DFT results

Formula; Symmetry; System; Functional; Remark; Result
SrCaAs4O8; Cm; -; DFT (LDA); -; reciprocal of the direction-averaged inverse hole effective mass 1.089 m₀
Pd2Te3; R-3m; -; hybrid DFT (HSE06); -; electronic density of states near the Fermi level (within about 0.2 eV) 0.294 states/eV per atom
BaBiCuSe3; Cmcm; on the lattice of BaBiCuTe3; hybrid DFT (HSE06); -; calculated min. direct gap 1.506 eV
SiSn; P63mc; +3% biaxial strain in the (0001) plane; DFT (LDA); without LO-TO splitting; highest optical phonon frequency at Γ 333 cm^-1
Au2AlInO4; R-3m; -; PET-OMat-S (machine-learned potential); -; "C44 22.97 GPa; Poisson's ratio (Voigt–Reuss–Hill average) 0.360; longitudinal acoustic velocity (polycrystalline average) 4.525 km s⁻¹; aggregate shear-wave velocity VS 2.114 km s⁻¹; θD from elastic constants 299.0 K"
MgZn3S3Te; P3m1; -; B1WC; -; calculated band-gap energy 1.26 eV
Ta4Fe2NiPtSn4; I-4; -; hybrid DFT (HSE06); -; calculated band-gap energy 0.91 eV
Sr2OsBiO6; R-3; on the lattice of Ba2OsBiO6; TASK; -; max. atomic spin moment ms 2.362 Bohr magnetons
TiAlTa2O8; P2; -; MACE-MPA-0 (machine-learned potential); -; incompressibility 190 GPa
CI3F3Si; C2/m; at a pressure of 1.5 GPa; HSE06+D3; -; "calculated min. direct gap 3.827 eV; reciprocal of the direction-averaged inverse hole effective mass 1.709 m₀"
ZnSiS; P3m1; -; rev-vdW-DF2; -; incompressibility 66 GPa
K4HgP2; R-3m; -; DFT-PBEsol; -; electron band mass 0.29 m₀